Calculated properties

Within LAK on r²SCAN geometries, an In atom (bonded to 5 O; to 4 O without the defect; 2.39 Å from the defect) at interstitial H (charge -1; as a hydroxyl; nearest metals Ga at 2.4 Å, In at 2.4 Å, Zn at 2.4 Å, In at 2.7 Å and Ga at 3.4 Å) in amorphous InGaZnO4 (cooled at 3 K/ps) (remark: such values missed their lab check, which had only other elements; a learned potential made the glass; metals trap two of the electrons, and in HSE06 such forms are almost never as stable as charge +1; includes a lasting rearrangement of the glass) is found to have a ¹¹⁵In quadrupolar coupling constant C_Q of -153 MHz.